{"compound": "Ge(100)-(2×1), with one SH and one H on each dimer, and every SH on the same side of the row", "system": "etch step (*Ge)2(*GeH)Ge(SH) + HCl(g) → (*Ge)(*GeH)GeCl(SH) + *GeH (HCl breaking the Ge-Ge back bond), at a site where one Ge atom starts bonded to S at 2.26, Ge at 2.45, Ge at 2.46, Ge at 2.50 Å, 1.28 nm² cell", "method": "transition-state theory on ωB97M-V//r2SCAN+rVV10", "remark": "r2SCAN+rVV10 missed its lab check on barriers; a lower path may exist", "log10 of the rate of passing over the activation barrier in s⁻¹ per available site, gas reactant at 1 Torr, 25 °C": -17.4, "log10 of the rate of passing over the activation barrier in s⁻¹ per available site, gas reactant at 1 Torr, 250 °C": -8.8, "log10 of the rate of passing over the activation barrier in s⁻¹ per available site, gas reactant at 1 Torr, 600 °C": -4.0, "log10 of the rate constant (s⁻¹) from the adsorbed state at 25 °C": -10.9, "log10 of the rate constant (s⁻¹) from the adsorbed state at 250 °C": -0.7}
{"compound": "Ta(CH3O)5 adsorbed on (10-11)-oriented ε-TaN terminated by nitrogen atoms", "method": "r2SCAN+rVV10//rev-vdW-DF2", "remark": "the same calculation in rev-vdW-DF2 missed its lab check; some starts fell apart, so it may be short-lived", "surface binding energy of the adsorbate, E_b (negative if bound) [eV]": -5.16, "formation energy (reference phases: Ta(s), CH4(g), H2O(g), H2(g)) [eV]": -2.75}
{"compound": "beta-Si3N4", "system": "Si_N-Si_N pair, charge -1, spin 1/2, on the N site with 3 Si at a mean 1.73 Å and the N site with 3 Si at a mean 1.73 Å, about C1 symmetry, nucleus: Si with 4 N at 1.72 to 1.80 Å, 2.7 Å from the atom with the most spin", "method": "HSE06", "remark": "this charge is never the stable one; the isotropic part lacks core polarization", "²⁹Si principal hyperfine coupling constant (smallest in magnitude) [MHz]": 10.9, "median-magnitude eigenvalue of A(²⁹Si) [MHz]": 12.0, "²⁹Si HF tensor principal value A_ii (largest in magnitude) [MHz]": -21.7}
{"compound": "ZrSi2", "space_group": "Cmcm", "system": "Sb dissolved, rich limits set by the pure elements or spontaneous vacancies, ignoring other compounds", "method": "r2SCAN", "remark": "not checked against measurements", "equilibrium E_a for interstitial diffusion from the ground-state site, Zr-rich [eV]": 6.36, "equilibrium E_a for interstitial diffusion from the ground-state site, Si-rich [eV]": 5.57}
{"compound": "the reaction Ru(dmpd)2* → Ru(dmpd)* + dmpd* on Ru(0001) precovered with 1.3 dmpd per nm²", "system": "1.59 nm² cell, dmpd: 2,4-dimethylpentadienyl", "method": "optB88-vdW//rev-vdW-DF2", "remark": "the same calculation in rev-vdW-DF2 missed its lab check on clean surfaces' barriers; the clean surface's value is doubtful; the clean surface was searched harder than the layer; the saddle is mainly another motion than the bond's breaking; it binds differently on the clean surface", "TS energy shift, covered minus clean surface, gas-referenced [eV]": 1.07}
{"compound": "amorphous In-Ga oxide (In:Ga = 1:1)", "system": "O atom (neighbours Ga at 1.93 Å (which has 3 O), Ga at 1.93 Å (6 O), In at 2.19 Å (6 O); 3.29 Å from the defect) at an O vacancy with one H 3.2 Å away (charge -1; as H on metal; the missing O was bonded to 3 In and 1 Ga; the metals nearest to the vacant site are Ga at 1.7 Å, In at 1.8 Å, In at 2.5 Å, Ga at 3.6 Å and Ga at 3.7 Å)", "method": "HSE06 on r2SCAN geometries", "remark": "such values missed their lab check; a learned potential made the glass; metals trap two of the electrons, and in HSE06 such forms are almost never as stable as charge +1", "C_Q(¹⁷O) [MHz]": -2.35, "electric field gradient asymmetry parameter": 0.89}
{"compound": "a regular O atom near the interface of SiO2 on Si0.5Ge0.5(001) strained to Si", "system": "0.5 Å into the amorphous SiO2 from interface 2, total charge +1, reaction: H in a bond of the channel → H on the interface's O", "method": "r2SCAN + harmonic transition-state theory", "remark": "one path at one site in one model; more than one step, with one saddle converged; only H's modes are counted; no tunnelling; not checked against measurements", "k_f,H/k_f,D at 125 °C": 2.4, "k_f,H/k_f,D at 400 °C": 1.8, "deuterium kinetic isotope effect (k_H/k_D) for the backward reaction at 125 °C": 5.1, "deuterium kinetic isotope effect (k_H/k_D) for the backward reaction at 400 °C": 2.6}
{"compound": "a-SiO2 surface at a coverage of 4.1 OH/nm²", "system": "band of the Si-O stretch of OH bonded to Si (mixed with the Si-O stretch of O bonded to Hf and Si; the higher in wavenumber of 2 such; one mode per cell) at the reacting site after the step O-H* + O-HfBr3* → (O)2HfBr2* + HBr (earlier: HfBr4 binds at O-H and loses Br as HBr), 1.5 nm² cell", "method": "rev-vdW-DF2", "remark": "such values missed their lab check in r2SCAN+rVV10; one small patch, and a learned potential made the glass; the product may have lower forms", "ω_harm [cm^-1]": 1005}